Relaxed structures from a DFT study of these cases:
- an O vacancy with added 2 Cl near the interface of SiO2 on Si(001) (model 2)
- an O vacancy near the interface of SiO2 on Si(001) (model 2)

They can include metastable forms and reference structures, such as a clean host or a free molecule. Learned potentials proposed many of the starting structures, and made any amorphous part.

A periodic cell (Cl2H6O83Si167, charge +1, net moment 1 μB), relaxed in HSE06:
258
Lattice="12.1738 0 0 0 12.1738 0 0.0833 -0.0539 29.9199" pbc="T T T"
H 12.097 8.164 0.074
Si 9.04 6.933 0.218
Si 7.028 10.742 0.56
Si 4.109 5.243 0.691
O 7.832 7.92 0.682
Si 0.926 0.404 0.848
O 8.59 5.565 0.951
Si 10.05 3.002 1.106
O 3.892 6.794 1.087
Si 11.137 7.74 1.104
H 3.519 1.218 1.174
Si 4.907 1.747 1.243
Si 0.011 4.086 1.236
O 2.039 11.423 1.168
Si 10.906 11.635 1.286
O 2.984 9.093 1.903
Si 7.309 8.835 1.954
Si 6.148 0.044 2.228
Si 8.729 4.582 2.249
Si 1.125 2.331 2.315
Si 4.737 3.747 2.386
Si 3.541 7.646 2.429
Si 9.916 1.144 2.498
Si 12.04 6.059 2.475
Si 10.984 9.64 2.479
Si 2.51 10.555 2.467
Si 6.735 4.262 3.548
Si 5.586 7.999 3.52
Si 7.926 0.654 3.647
Si 9.024 9.18 3.63
Si 4.352 11.487 3.622
Si 2.953 2.994 3.687
Si 1.787 6.667 3.705
Si 10.266 5.45 3.833
Si 0.63 10.208 3.833
Si 11.641 1.806 3.885
Si 6.128 6.12 4.899
Si 3.674 1.152 4.977
Si 7.304 2.468 4.998
Si 2.387 4.829 5.049
Si 9.632 7.343 5.048
Si 4.935 9.708 5.024
Si 8.485 10.986 5.022
Si 0.043 12.094 5.127
Si 10.967 3.647 5.164
Si 1.217 8.416 5.17
Si 5.482 1.818 6.349
Si 4.288 5.47 6.301
Si 1.889 0.55 6.412
Si 9.108 3.023 6.426
Si 7.854 6.695 6.407
Si 11.495 7.876 6.43
Si 3.098 9.081 6.4
Si 6.7 10.351 6.407
Si 10.332 11.528 6.398
Si 0.615 4.261 6.483
Si 6.089 0.002 7.736
Si 4.88 3.652 7.706
Si 3.678 7.258 7.737
Si 9.739 1.181 7.753
Si 1.248 2.387 7.76
Si 8.499 4.863 7.759
Si 12.138 6.078 7.811
Si 7.277 8.523 7.766
Si 10.931 9.718 7.772
Si 2.475 10.905 7.765
Si 7.923 0.566 9.096
Si 11.584 1.769 9.105
Si 3.066 3.03 9.097
Si 6.688 4.234 9.113
Si 10.317 5.447 9.146
Si 1.829 6.705 9.107
Si 5.463 7.901 9.12
Si 9.107 9.113 9.119
Si 0.611 10.323 9.1
Si 4.282 11.558 9.107
Si 7.295 2.369 10.441
Si 2.439 4.864 10.436
Si 3.662 1.196 10.467
Si 10.945 3.586 10.454
Si 6.099 6.082 10.46
Si 9.721 7.304 10.472
Si 1.213 8.524 10.483
Si 4.867 9.741 10.469
Si 8.531 10.939 10.486
Si 12.193 12.126 10.494
Si 1.851 0.577 11.849
Si 5.493 1.753 11.826
Si 9.12 2.93 11.794
Si 0.603 4.245 11.774
Si 4.271 5.461 11.79
Si 7.912 6.708 11.832
Si 11.534 7.925 11.833
Si 3.029 9.183 11.828
Si 6.694 10.349 11.819
Si 10.371 11.504 11.865
Si 1.236 2.445 13.133
Si 4.908 3.613 13.116
Si 8.486 4.789 13.058
Si 12.106 6.058 13.114
Si 3.661 7.327 13.087
Si 9.722 1.13 13.22
Si 7.339 8.576 13.19
Si 6.045 12.104 13.24
Si 10.99 9.71 13.296
Si 2.451 10.956 13.297
Si 10.261 5.372 14.435
Si 1.779 6.746 14.351
Si 11.594 1.83 14.481
Si 3.108 2.992 14.456
Si 6.722 4.217 14.477
Si 5.472 7.956 14.453
Si 7.878 0.484 14.585
Si 9.129 9.185 14.662
Si 0.623 10.377 14.702
Si 4.277 11.489 14.72
Si 2.593 4.972 15.587
Si 6.238 6.156 15.707
Si 9.248 7.066 15.69
Si 7.391 2.411 15.819
Si 10.866 3.597 15.874
Si 1.369 8.461 15.877
Si 12.189 0.14 15.984
Si 3.687 1.256 15.956
Si 4.901 9.575 16.083
Si 8.506 10.958 16.154
O 7.743 6.654 16.275
Si 0.748 4.204 16.783
Si 4.192 6.021 17.003
Si 10.156 0.215 17.2
Si 5.577 1.99 17.189
Si 9.266 2.443 17.262
Si 3.289 8.246 17.267
Si 1.848 0.779 17.353
Si 6.747 9.993 17.532
Si 10.518 6.855 17.647
O 5.303 3.359 18.022
Cl 0.362 6.037 18
H 2.227 11.774 18.169
O 6.084 0.919 18.29
Si 1.508 2.845 18.498
O 10.854 8.139 18.521
Si 4.247 4.39 18.676
Cl 9.449 5.553 18.738
O 8.865 2.832 18.817
O 3.028 8.529 18.864
O 2.884 3.561 19.004
Si 6.087 11.66 19.018
O 9.902 10.328 19.258
Si 10.583 11.777 19.406
O 6.206 7.121 19.479
Si 7.036 8.531 19.471
O 0.415 2.945 19.688
O 4.619 11.457 19.672
Si 10.065 8.836 19.755
O 8.585 8.228 19.922
O 12.151 11.774 19.855
O 4.825 4.94 20.075
O 7.232 11.669 20.168
Si 8.813 3.019 20.438
Si 2.95 8.362 20.477
O 9.766 0.234 20.648
Si 5.34 6.36 20.645
H 6.418 9.322 20.557
O 2.395 0.075 20.834
O 1.439 7.978 20.901
O 10.325 2.957 20.988
O 8.126 4.378 20.998
O 4.039 7.27 20.987
O 11.024 8.788 21.022
Si 3.715 11.309 20.999
O 7.888 1.865 21.081
Si 0.816 0.008 21.2
Si 8.223 0.293 21.158
Si 11.914 2.822 21.158
O 3.276 9.772 21.164
Si 0.06 7.993 21.75
O 0.251 1.412 21.75
O 11.716 6.474 21.827
O 6.287 6.013 21.911
O 0.19 3.968 22.176
Si 7.264 4.777 22.329
O 0.655 11.078 22.335
O 4.598 11.698 22.279
H 8.095 11.933 22.511
O 6.423 3.487 22.814
Si 12.005 5.339 22.932
O 0.197 8.708 23.195
O 8.217 5.202 23.569
Si 0.065 10.277 23.593
Si 4.614 -0.003 23.821
O 4.936 1.566 23.801
O 1.117 5.819 23.755
O 10.709 10.759 23.808
O 10.777 5.273 23.954
Si 6.051 2.66 24.15
O 3.16 11.894 24.457
Si 9.401 4.785 24.602
O 9.537 3.177 24.747
O 5.738 11.401 24.666
O 7.312 1.89 24.825
O 8.215 10.591 24.816
O 0.956 10.556 24.913
O 5.576 6.334 24.989
O 6.297 8.868 24.972
Si 9.722 11.095 25.05
O 3.197 5.231 25.053
O 9.621 0.536 25.221
O 5.424 3.72 25.178
Si 1.614 5.415 25.224
Si 6.729 10.367 25.387
Si 8.809 1.921 25.451
Si 2.385 10.997 25.543
O 0.931 3.99 25.631
Si 4.697 5.096 25.552
Si 6.022 7.59 25.902
O 3.277 9.712 25.937
O 9.179 5.47 26.056
O 1.244 6.626 26.232
O 10.333 10.204 26.245
O 2.885 2.476 26.526
O 7.359 7.241 26.735
Si 1.356 2.921 26.78
O 0.431 1.569 26.86
O 4.834 7.905 26.947
O 2.152 11.792 26.924
O 8.752 2.214 27.035
O 6.663 10.515 27.013
H 3.593 2.608 27.161
O 4.693 5.169 27.166
Si 8.256 6.015 27.274
Si 3.716 8.99 27.326
O 12.016 8.515 27.532
Si 1.077 7.433 27.626
Si 11.132 9.887 27.6
Si 0.894 0.248 27.71
O 7.277 4.805 27.748
O 12.014 11.216 27.891
O 2.418 8.282 27.97
O 5.408 2.906 28.103
O 1.165 3.704 28.163
Si 5.75 4.497 28.169
O 5.492 0.277 28.29
O 4.416 10.036 28.356
Si 5.826 10.854 28.387
O 9.278 0.157 28.53
O 9.121 6.567 28.532
Si 8.858 1.718 28.552
O 0.903 6.279 28.766
O 10 9.797 28.778
Si 5.845 1.662 29.056
O 1.259 0.755 29.205
O 7.437 1.81 29.306
Si 1.305 4.79 29.324
O 9.849 2.651 29.42
O 5.489 5.1 29.636
Si 9.389 11.095 29.607
O 2.864 4.734 29.806

A periodic cell (Cl2H6O83Si167), relaxed in HSE06:
258
Lattice="12.1738 0 0 0 12.1738 0 0.0833 -0.0539 29.9199" pbc="T T T"
H 12.098 8.184 0.072
Si 9.049 6.958 0.214
Si 7.029 10.762 0.537
Si 4.097 5.257 0.67
O 7.829 7.931 0.677
Si 0.923 0.425 0.832
O 8.601 5.576 0.925
H 3.525 1.247 1.12
Si 10.058 3.029 1.145
O 3.835 6.799 1.072
Si 11.136 7.769 1.105
Si 4.911 1.775 1.226
O 2.031 11.443 1.16
Si 0.012 4.123 1.26
Si 10.901 11.662 1.28
Si 7.295 8.856 1.938
O 2.959 9.11 1.893
Si 6.139 0.063 2.211
Si 8.717 4.616 2.246
Si 1.117 2.35 2.31
Si 4.724 3.771 2.374
Si 3.514 7.662 2.418
Si 9.906 1.16 2.507
Si 12.027 6.095 2.487
Si 10.97 9.67 2.474
Si 2.495 10.575 2.46
Si 6.717 4.294 3.539
Si 5.562 8.019 3.502
Si 7.904 0.682 3.642
Si 9.002 9.213 3.618
Si 4.338 11.51 3.608
Si 2.942 3.018 3.679
Si 1.77 6.696 3.712
Si 10.244 5.488 3.832
Si 0.613 10.239 3.827
Si 11.632 1.831 3.885
Si 6.096 6.146 4.893
Si 3.656 1.174 4.968
Si 7.277 2.499 4.99
Si 2.359 4.849 5.045
Si 9.601 7.379 5.042
Si 4.909 9.727 5.009
Si 8.458 11.015 5.014
Si 0.023 12.12 5.126
Si 10.941 3.676 5.153
Si 1.19 8.448 5.164
Si 5.454 1.849 6.345
Si 4.252 5.496 6.299
Si 1.868 0.577 6.404
Si 9.081 3.056 6.417
Si 7.82 6.729 6.397
Si 11.464 7.914 6.418
Si 3.068 9.111 6.39
Si 6.67 10.376 6.393
Si 10.302 11.566 6.389
Si 0.583 4.286 6.479
Si 6.059 0.026 7.722
Si 9.709 1.218 7.747
Si 4.829 3.675 7.706
Si 8.464 4.896 7.746
Si 3.632 7.288 7.728
Si 1.209 2.404 7.755
Si 12.103 6.114 7.792
Si 7.239 8.553 7.757
Si 10.894 9.755 7.758
Si 2.441 10.931 7.756
Si 7.891 0.595 9.081
Si 11.55 1.79 9.113
Si 3.006 3.056 9.108
Si 6.642 4.271 9.091
Si 10.285 5.488 9.127
Si 1.78 6.743 9.102
Si 5.414 7.941 9.104
Si 9.072 9.145 9.104
Si 0.568 10.361 9.087
Si 4.245 11.59 9.09
Si 7.24 2.402 10.408
Si 10.926 3.635 10.432
Si 2.368 4.902 10.439
Si 6.042 6.12 10.432
Si 3.598 1.204 10.463
Si 9.689 7.341 10.459
Si 1.153 8.568 10.475
Si 4.82 9.78 10.457
Si 8.504 10.969 10.472
Si 12.139 12.135 10.511
Si 9.087 2.964 11.719
Si 5.429 1.797 11.791
Si 0.54 4.308 11.816
Si 4.211 5.506 11.764
Si 7.86 6.749 11.786
Si 11.488 7.959 11.848
Si 2.965 9.242 11.804
Si 6.658 10.397 11.787
Si 1.79 0.587 11.872
Si 10.327 11.479 11.899
Si 8.449 4.817 12.969
Si 3.574 7.378 13.035
Si 9.695 1.18 13.14
Si 1.206 2.483 13.13
Si 4.834 3.653 13.084
Si 7.296 8.619 13.145
Si 5.988 -0.018 13.196
Si 12.022 6.127 13.184
Si 2.348 10.953 13.341
Si 10.898 9.663 13.393
Si 5.401 8.013 14.34
Si 11.543 1.864 14.426
Si 6.68 4.27 14.371
Si 1.765 6.793 14.376
Si 7.848 0.583 14.479
Si 3.059 3.074 14.472
Si 10.099 5.468 14.452
Si 4.211 11.567 14.68
Si 8.998 9.11 14.77
Si 0.547 10.312 14.824
Si 6.243 6.24 15.548
Si 2.53 5.033 15.646
Si 7.397 2.495 15.739
Si 8.614 6.883 15.711
Si 10.875 3.675 15.766
Si 3.667 1.334 15.945
Si 12.126 0.185 15.954
Si 4.881 9.651 15.966
Si 8.477 11.093 16.028
Si 1.35 8.359 16.091
Si 0.528 4.607 16.863
Si 4.264 6.099 16.95
Si 5.617 2.059 17.133
Si 10.099 0.277 17.18
Si 9.307 2.571 17.155
Si 1.75 0.995 17.269
Si 3.414 8.338 17.317
Si 6.715 10.191 17.328
Cl 8.926 6.031 17.587
Si 0.282 6.833 17.608
O 5.431 3.433 17.979
O 7.3 8.85 18.104
O 6.175 0.977 18.209
H 2.106 12.09 18.222
Si 1.466 3.105 18.39
O 11.233 7.475 18.445
Si 4.329 4.448 18.589
O 9.018 3.175 18.665
O 10.451 9.952 18.744
O 2.984 3.558 18.778
O 3.28 8.715 18.931
Si 6.039 11.724 18.94
Cl 1.647 6.268 19.119
Si 10.635 11.492 19.238
Si 10.538 8.511 19.465
Si 7.489 8.245 19.602
O 4.551 11.653 19.563
O 6.603 6.891 19.687
O 0.621 3.037 19.768
O 12.146 11.768 19.793
O 9.07 8 19.889
O 4.826 4.948 20.043
O 7.08 11.591 20.168
Si 8.945 3.039 20.275
O 9.673 11.782 20.512
Si 3.249 8.463 20.551
H 6.974 9.16 20.623
O 8.102 1.735 20.677
Si 5.5 6.26 20.694
O 11.476 8.76 20.74
O 2.371 0.025 20.801
O 10.432 2.854 20.848
Si 8.236 0.166 21.004
O 8.251 4.308 21.009
O 4.336 7.344 20.986
Si 3.786 11.436 20.963
Si 0.797 -0.027 21.143
Si 12.005 2.815 21.143
O 1.819 8.126 21.224
O 3.652 9.861 21.235
O 0.274 1.38 21.729
O 11.933 6.493 21.802
Si 0.303 8.013 21.753
O 6.282 5.769 22.022
O 0.153 3.933 22.243
O 4.627 12.013 22.209
Si 7.369 4.614 22.344
O 0.637 11.044 22.286
H 8.084 12.077 22.434
O 6.642 3.241 22.797
Si 12.073 5.357 22.932
O 0.135 8.707 23.209
O 8.267 5.116 23.596
Si 12.232 10.283 23.567
Si 4.625 0.069 23.803
O 1.189 5.789 23.777
O 10.717 10.797 23.801
O 10.816 5.357 23.935
O 4.952 1.621 24.023
Si 6.173 2.63 24.217
O 3.173 11.882 24.403
Si 9.484 4.786 24.612
O 5.745 11.385 24.567
O 9.655 3.179 24.77
O 8.238 10.684 24.817
O 7.407 1.859 24.936
O 0.966 10.568 24.877
O 5.558 6.431 24.952
O 6.372 8.904 24.965
O 5.631 3.838 25.125
O 3.264 5.142 25.051
Si 9.762 11.118 25.062
Si 1.688 5.383 25.237
O 9.734 0.552 25.297
Si 6.75 10.421 25.353
Si 8.925 1.939 25.501
Si 4.782 5.135 25.516
Si 2.397 10.999 25.5
O 0.981 3.976 25.652
Si 6.061 7.638 25.893
O 3.289 9.714 25.908
O 9.239 5.473 26.065
O 1.343 6.605 26.247
O 10.351 10.174 26.231
O 2.894 2.453 26.67
O 7.395 7.234 26.706
O 0.442 1.563 26.849
Si 1.359 2.919 26.824
O 2.169 11.792 26.885
O 4.898 7.971 26.961
O 6.653 10.585 26.978
O 8.872 2.28 27.072
O 4.775 5.216 27.131
H 3.607 2.712 27.259
Si 8.305 6.03 27.269
Si 3.741 9.027 27.31
O 12.052 8.506 27.515
Si 1.125 7.436 27.621
Si 11.158 9.876 27.587
Si 0.918 0.24 27.687
O 7.335 4.83 27.782
O 12.04 11.205 27.869
O 2.457 8.3 27.964
O 5.441 2.957 28.099
O 1.08 3.714 28.187
Si 5.797 4.544 28.169
O 5.505 0.331 28.279
O 4.412 10.1 28.332
Si 5.829 10.907 28.361
O 9.292 0.172 28.524
O 9.157 6.612 28.524
Si 8.904 1.742 28.575
O 0.93 6.301 28.774
O 10.026 9.806 28.768
Si 5.872 1.707 29.05
O 1.272 0.751 29.185
O 7.465 1.843 29.294
Si 1.298 4.804 29.334
O 9.888 2.656 29.462
O 5.49 5.15 29.626
Si 9.403 11.104 29.594
O 2.875 4.717 29.76

A periodic cell (Cl2H6O83Si167, charge -1, net moment 1 μB), relaxed in HSE06:
258
Lattice="12.1738 0 0 0 12.1738 0 0.0833 -0.0539 29.9199" pbc="T T T"
H 12.088 8.181 0.065
Si 9.038 6.956 0.212
Si 7.017 10.762 0.549
Si 4.095 5.262 0.684
O 7.826 7.938 0.677
Si 0.928 0.42 0.825
O 8.59 5.582 0.936
Si 10.044 3.024 1.108
O 3.865 6.81 1.081
Si 11.132 7.763 1.102
H 3.52 1.241 1.151
Si 4.906 1.77 1.237
Si 0.004 4.112 1.241
O 2.034 11.439 1.163
Si 10.901 11.655 1.266
Si 7.301 8.856 1.948
O 2.972 9.112 1.898
Si 6.142 0.064 2.224
Si 8.722 4.606 2.244
Si 1.12 2.347 2.302
Si 4.728 3.769 2.381
Si 3.528 7.665 2.428
Si 9.912 1.16 2.49
Si 12.032 6.084 2.477
Si 10.977 9.666 2.471
Si 2.502 10.575 2.467
Si 6.728 4.285 3.543
Si 5.576 8.019 3.513
Si 7.921 0.674 3.643
Si 9.016 9.204 3.624
Si 4.344 11.507 3.619
Si 2.945 3.013 3.682
Si 1.779 6.69 3.709
Si 10.256 5.473 3.831
Si 0.62 10.232 3.832
Si 11.637 1.823 3.878
Si 6.118 6.141 4.896
Si 3.666 1.173 4.976
Si 7.296 2.489 4.993
Si 2.376 4.847 5.047
Si 9.622 7.367 5.046
Si 4.926 9.727 5.021
Si 8.478 11.007 5.022
Si 0.035 12.116 5.13
Si 10.959 3.666 5.158
Si 1.206 8.441 5.171
Si 5.474 1.84 6.348
Si 4.277 5.49 6.299
Si 1.883 0.569 6.415
Si 9.101 3.043 6.423
Si 7.843 6.716 6.403
Si 11.485 7.9 6.431
Si 3.089 9.104 6.4
Si 6.691 10.371 6.404
Si 10.322 11.552 6.404
Si 0.604 4.28 6.483
Si 6.08 0.021 7.734
Si 4.867 3.672 7.705
Si 3.665 7.279 7.735
Si 9.725 1.205 7.762
Si 1.236 2.405 7.763
Si 8.49 4.883 7.755
Si 12.128 6.1 7.809
Si 7.267 8.543 7.763
Si 10.924 9.741 7.777
Si 2.47 10.926 7.773
Si 7.905 0.587 9.104
Si 11.573 1.787 9.114
Si 3.052 3.051 9.101
Si 6.675 4.256 9.108
Si 10.307 5.468 9.143
Si 1.818 6.727 9.108
Si 5.451 7.923 9.116
Si 9.096 9.132 9.119
Si 0.606 10.341 9.109
Si 4.279 11.581 9.116
Si 7.263 2.393 10.445
Si 2.421 4.886 10.44
Si 3.647 1.218 10.476
Si 10.936 3.611 10.454
Si 6.09 6.105 10.453
Si 9.715 7.324 10.473
Si 1.207 8.542 10.496
Si 4.866 9.76 10.475
Si 8.522 10.956 10.488
Si 12.183 12.142 10.505
Si 9.101 2.947 11.775
Si 0.587 4.276 11.787
Si 4.26 5.491 11.782
Si 7.902 6.727 11.826
Si 11.528 7.933 11.844
Si 3.031 9.206 11.837
Si 6.693 10.361 11.831
Si 1.839 0.601 11.863
Si 5.459 1.8 11.851
Si 10.362 11.501 11.873
Si 8.479 4.804 13.037
Si 1.219 2.472 13.141
Si 12.081 6.076 13.147
Si 3.669 7.348 13.09
Si 9.712 1.148 13.191
Si 4.858 3.668 13.151
Si 7.362 8.589 13.205
Si 6.019 12.127 13.231
Si 10.979 9.706 13.32
Si 2.434 10.975 13.31
Si 1.785 6.779 14.349
Si 10.225 5.347 14.446
Si 5.495 7.965 14.45
Si 7.872 0.49 14.544
Si 11.564 1.852 14.461
Si 3.038 3.094 14.505
Si 6.717 4.255 14.462
Si 9.154 9.109 14.715
Si 0.618 10.367 14.726
Si 4.253 11.54 14.728
Si 2.46 5.046 15.693
Si 6.276 6.18 15.738
Si 7.387 2.418 15.765
Si 9.334 7.002 15.847
Si 12.16 0.155 15.938
Si 3.646 1.331 15.948
Si 10.966 3.612 15.883
Si 1.354 8.446 15.921
Si 4.864 9.59 16.049
Si 8.501 10.958 16.105
O 7.775 6.632 16.359
Si 4.198 6.069 16.979
Si 10.117 0.249 17.138
Si 5.579 2.038 17.148
Si 0.541 4.772 17.054
Si 9.276 2.477 17.176
Si 1.734 1.008 17.282
Si 3.286 8.271 17.315
Si 11.042 6.491 17.47
Si 6.73 9.999 17.462
O 5.43 3.437 17.956
O 6.055 0.932 18.234
H 2.126 12.103 18.222
Si 1.457 3.123 18.436
O 11.387 7.784 18.396
Si 4.291 4.42 18.591
O 8.811 2.759 18.747
O 3.024 3.424 18.805
Cl 9.91 5.361 18.798
O 10.514 10.134 18.769
Cl 1.724 6.09 18.921
O 3.158 8.742 18.889
Si 6.045 11.662 18.936
Si 7.293 8.475 19.291
Si 10.686 11.66 19.256
O 6.395 7.103 19.408
O 8.9 8.181 19.375
Si 10.449 8.655 19.369
O 4.586 11.485 19.616
O 0.647 2.99 19.832
O 12.201 11.924 19.8
O 4.88 4.965 20
O 7.149 11.63 20.116
Si 8.888 2.903 20.358
Si 5.462 6.369 20.539
Si 3.073 8.411 20.482
H 6.937 9.22 20.517
O 9.729 11.914 20.54
O 10.419 2.767 20.825
O 11.129 8.723 20.823
O 2.427 0.062 20.874
O 4.212 7.332 20.918
O 8.229 4.248 20.995
O 1.59 8.097 21.046
Si 3.769 11.334 20.99
Si 8.25 0.103 21.084
O 8.069 1.702 21.059
Si 0.841 0.031 21.177
Si 11.981 2.796 21.175
O 3.445 9.788 21.245
Si 0.118 8.002 21.681
O 0.308 1.404 21.831
O 6.395 5.968 21.815
O 11.805 6.472 21.788
O 0.613 11.036 22.244
O 4.674 11.813 22.241
O 12.223 3.929 22.28
Si 7.323 4.713 22.258
H 8.087 11.764 22.442
O 6.442 3.447 22.757
Si 11.998 5.37 22.928
O 0.072 8.704 23.153
O 8.222 5.152 23.545
Si 12.203 10.275 23.52
Si 4.628 0.036 23.795
O 1.131 5.802 23.753
O 10.696 10.813 23.784
O 4.933 1.607 23.88
O 10.77 5.402 23.971
Si 6.086 2.686 24.13
O 3.163 11.889 24.396
Si 9.417 4.821 24.586
O 5.731 11.43 24.666
O 7.36 1.934 24.806
O 9.61 3.219 24.766
O 0.95 10.551 24.832
O 8.217 10.647 24.831
O 5.559 6.394 24.967
O 6.315 8.907 24.976
Si 9.733 11.136 25.035
O 5.498 3.784 25.149
O 3.211 5.209 25.052
O 9.654 0.574 25.236
Si 1.628 5.412 25.215
Si 8.851 1.966 25.442
Si 6.731 10.41 25.384
Si 4.722 5.128 25.525
Si 2.368 10.998 25.469
O 0.942 3.996 25.646
Si 6.017 7.63 25.896
O 3.259 9.719 25.899
O 9.156 5.5 26.043
O 1.27 6.63 26.227
O 10.345 10.227 26.223
O 2.874 2.455 26.595
O 7.34 7.261 26.744
Si 1.347 2.929 26.799
O 0.419 1.579 26.858
O 4.83 7.946 26.943
O 2.127 11.793 26.854
O 8.766 2.253 27.029
O 6.659 10.549 27.014
O 4.717 5.202 27.142
H 3.597 2.683 27.185
Si 8.252 6.041 27.269
Si 3.7 9.026 27.299
O 12.008 8.52 27.514
Si 1.078 7.447 27.609
Si 11.13 9.899 27.58
Si 0.9 0.248 27.682
O 7.287 4.828 27.767
O 12.019 11.218 27.887
O 2.408 8.313 27.956
O 5.403 2.94 28.099
O 1.126 3.714 28.177
Si 5.754 4.529 28.164
O 5.484 0.311 28.284
O 4.391 10.084 28.326
Si 5.81 10.886 28.377
O 9.273 0.182 28.517
Si 8.861 1.746 28.542
O 9.122 6.599 28.523
O 0.903 6.3 28.757
O 9.991 9.817 28.753
Si 5.843 1.694 29.051
O 1.284 0.746 29.178
O 7.436 1.84 29.29
Si 1.292 4.811 29.325
O 9.85 2.671 29.419
O 5.475 5.135 29.626
Si 9.382 11.115 29.589
O 2.858 4.747 29.786
